First-principles data

With r²SCAN, we obtain for Ta at the (210)[001] Σ5 STGB of bcc W (substitutional (W replaced), solute loading 1.11 atoms per nm²) a shortest Ta–W interatomic distance of 2.78 Å, a q$_{Bader}$(Ta solute) of 0.89 e and a normal expansion relative to the clean grain boundary of 0.01 Å.
With r²SCAN, we obtain for Pd (palladium) (Fm$\bar{3}$m) ([111] tensile deformation with full transverse and shear relaxation) (remark: a lower, probably false magnetic state was set aside) a Cauchy stress at 1% tensile strain of 1.59 GPa, a Cauchy stress at 2.5% tensile strain of 3.92 GPa, a Cauchy stress at 5% tensile strain of 7.70 GPa and a Cauchy stress at 7.5% tensile strain of 11.2 GPa.
With PBEsol on r²SCAN+rVV10 geometries, we obtain for a free-standing (101) film of 8 cation layers cut from polar orthorhombic (Pca21) Hf0.5Zr0.5O2 (polar axis c, Hf and Zr in alternate planes, with 3 × (O replaced by 2 F) on each face per 37 Å² cell) (remark: not checked against measurements; includes the effect of the field from its faces' net charge; the bare film is only metastable; it may have no barrier to the lower form; only metastable) a surface reaction energy for HF on the bare film, per O swapped for 2 F with H$_{2}$O eliminated (negative if downhill) of -2.002 eV.
With HSE, we obtain for the Ca-H pair (Ca$_{Al}$–H$_{i}$) in wurtzite aluminum nitride (P6$_{3}$mc) (charge +1, spin 1/2, about C1 symmetry, nucleus: Al with 4 N at 1.85 to 1.91 Å, 1.91 Å from the atom with the most spin) (remark: the isotropic part lacks core polarization) a principal ²⁷Al hyperfine coupling of smallest magnitude of -26.2 MHz, an aluminum-27 A-tensor principal value ranked second by magnitude of -28.5 MHz and an aluminum-27 A-tensor principal value with the largest magnitude of -29.4 MHz.